amorphous In-Zn oxide (In:Zn = 1:2), In atom (neighbours O at 2.08, 2.13, 2.18, 2.19, 2.25 and 2.31 Å; nearest metal Zn at 3.04 Å), defect-free, quenched sample 6
functional: HSE06 ΔSCF on r2SCAN geometries
remark: not checked against measurements; a learned potential made the glass
indium 3d core-level binding energy minus its mean value in the film without defects: -0.32 eV

monoclinic hafnia (space group P21/c, #14), Cu_{i}–In_{Hf}, charge +2, atom: In with 7 O at 2.11 to 2.34 Å and 1 Cu at 2.56 Å, part of the defect
functional: HSE06 ΔSCF on r2SCAN geometries
remark: such values missed their lab check, which had only other elements
In 3d core-level shift with respect to In_Hf in the -1 charge state: 0.97 eV

non-crystalline In–Ga–Zn oxide with [In]:[Ga]:[Zn] = 3:1:1, In atom (neighbours O at 2.08, 2.12, 2.14, 2.15 and 2.22 Å; nearest metal Zn at 3.27 Å; 2.44 Å from the defect) at an O vacancy (charge +2; the missing O was bonded to 3 In; nearest metals In at 2.4 Å, In at 2.5 Å, In at 3.0 Å, Zn at 3.1 Å and In at 3.2 Å)
functional: r2SCAN ΔSCF
remark: not checked against measurements; a learned potential made the glass; without the cell's charged background, about 0.2 eV higher per unit of positive charge
indium 3d core-level binding energy minus its mean value in the film without defects: 0.34 eV

amorphous indium gallium oxide with an atomic In:Ga ratio of 1:1, In atom (neighbours O at 2.04, 2.12, 2.22 and 2.24 Å; H at 1.81 Å; nearest metal In at 3.24 Å; 1.81 Å from the defect) at interstitial H (charge -1; as H on metal; nearest metals In at 1.8 Å, In at 2.2 Å, In at 2.5 Å, Ga at 3.0 Å and Ga at 3.2 Å)
functional: r2SCAN ΔSCF
remark: not checked against measurements; a learned potential made the glass; usually not the lowest form at this charge; without the cell's charged background, about 0.2 eV higher per unit of positive charge
indium 3d core-level binding energy minus its mean value in the film without defects: -0.36 eV